DFT results

We ran r2SCAN+rVV10 on an O atom (bonded to C, and to Hf of the surface; accepting an H bond from N) of intact adsorbed HCOOH on aminated m-HfO2(001) with 3.8 bridging NH2/nm² and 3.8 bridging OH/nm² (surface coverage 0.95 nm⁻²) (remark: the surface is metastable, as it has a lower form; at best metastable, as a reacted form is lower) and found that its bond length O-C is 1.22 Å, its bond length O-Hf (to the surface) is 2.38 Å, its hydrogen-bond length from H to its acceptor (accepted from N) is 2.21 Å and its height above the adsorbate-free surface's top heavy atom is 0.9 Å.